AlGa2Zr (I-4m2), (100) surface plane, slab thickness = 7.7 Å; HSE06; D(E) averaged from about 0.2 eV below to about 0.2 eV above EF: 0.400 states/eV per atom
PSi (R3m), ultrathin sheet, 2 monolayers; LDA; conduction band minimum below the vacuum level: 4.88 eV
GaMn2Zn (Fm-3m), (110) surface plane, slab thickness = 8.3 Å; PBEsol; D(E) averaged from about 0.2 eV below to about 0.2 eV above EF: 0.740 states/eV per atom; highest spin magnetic moment among all atomic sites: 2.897 μB
C5Hf3Ta2 (C2/m), neutral Hf on the Ta site (HfTa), 30-atom cell, chemical potentials of the pure elements; PBEsol; formation energy E_f: -0.57 eV
TiIrAu (C2/m), Ni substituting for Ir, 1 in 12; PBEsol; ΔE_sub: 0.37 eV
NaN3 (R-3m), (10-10) surface, 7.4 Å film; rMS-RPBEl; E_vac − E_VBM: 3.82 eV
YVO3 (Pnma), (100) surface, 8.4 Å film; r2SCAN; surface energy: 1.51 J/m²
BSe2Ta2 (R-3m), ultrathin sheet, 3 monolayers; HISS; D(E) averaged from about 0.2 eV below to about 0.2 eV above EF: 0.234 states/eV per atom
Al6Fe (Cmcm); r2SCAN; D(E) averaged from about 0.4 eV below to about 0.4 eV above EF: 0.307 states/eV per atom
BaCl6InLi (P312), neutral interstitial H atom (H_i), periodic cell with 27 atoms; HSE06; calculated largest spacing between adjacent energy levels near the Fermi level: 3.079 eV; calculated gap between the highest occupied and lowest unoccupied levels: 1.202 eV; net μ_spin per cell: 1 μB; highest spin magnetic moment among all atomic sites: 0.361 μB
Pd5Si2Y2 (P4/mmm); r2SCAN+SOC; D(E) averaged from about 0.4 eV below to about 0.4 eV above EF: 0.325 states/eV per atom
Mo3Ta2 (R-3m); PET-OMat-S (machine-learned potential); c44: 103.7 GPa; νH: 0.330; polycrystalline longitudinal elastic wave velocity vl: 5.186 km s⁻¹; transverse wave speed cT in a polycrystalline solid: 2.615 km s⁻¹; Debye temperature ΘD from the average sound velocity: 341.8 K
Na2IrF6 (P-31m), neutral Ir interstitial, 27-atom cell; r2SCAN+D3(BJ)-ATM; net μ_spin per cell: 0.000 μB; highest spin magnetic moment among all atomic sites: 0.000 μB
Ge2IrNiSi2 (R-3m), neutral Ni-site vacancy (VNi), periodic cell with 24 atoms; HISS; D(E) averaged from about 0.4 eV below to about 0.4 eV above EF: 0.209 states/eV per atom
Bi3InSe6 (P21/m); r2SCAN; calculated smallest valence-to-conduction band gap at the same k-point: 0.839 eV
ZnIn2SiO6 (R-3); HSE06; calculated largest spacing between adjacent energy levels near the Fermi level: 3.438 eV; calculated gap between the highest occupied and lowest unoccupied levels: 3.438 eV
HfNb2O9Sr3 (P4/mmm); r2SCAN-L; D(E) averaged from about 0.4 eV below to about 0.4 eV above EF: 0.182 states/eV per atom
As2CsNa2Rb3 (P3m1); LDA (remark: doubtful: it includes the strain energy of another functional's geometry); Rb2NaAs–Cs2NaAs mixing energy (P63/mmc endmembers as reference): 0.100 meV/atom
Bi4Ti (C2/c); BLYP; D(E) averaged from about 0.4 eV below to about 0.4 eV above EF: 0.688 states/eV per atom
BaSe4TiZn (P4/nbm), (101) surface plane, slab thickness = 9.6 Å; LDA (remark: doubtful: it includes the strain energy of another functional's geometry); surface energy: 0.56 J/m²
CdS4Se2Zn5 (Pm), neutral S on the Se site (SSe) (site 1 of 2), periodic cell with 24 atoms; r2SCAN; calculated largest spacing between adjacent energy levels near the Fermi level: 2.046 eV; calculated gap between the highest occupied and lowest unoccupied levels: 2.046 eV
β-O3W (Pbcn), Fe dopant on a W site (FeW), substitution level 1/8; HSE06 (remark: doubtful: the cell isn't fully relaxed); calculated largest spacing between adjacent energy levels near the Fermi level: 2.229 eV; calculated gap between the highest occupied and lowest unoccupied levels: 2.229 eV; net μ_spin per cell: 2 μB; highest spin magnetic moment among all atomic sites: 1.917 μB [experiment: undoped O3W (P21/c): band gap 2.6 eV (bulk)]
BiF2Sr2 (I4/mmm); PBEsol; B0: 46 GPa
S3SnTeZr (Cm); r2SCAN+D3(BJ); unit-cell edge length a: 6.479 Å; unit cell dimension b: 3.738 Å; unit-cell edge length c: 12.38 Å; crystal density: 4.805 g cm⁻³; avg. NN distance rNN: 2.624 Å; Sn–neighbour distance averaged over the 6 closest atoms: 2.593 Å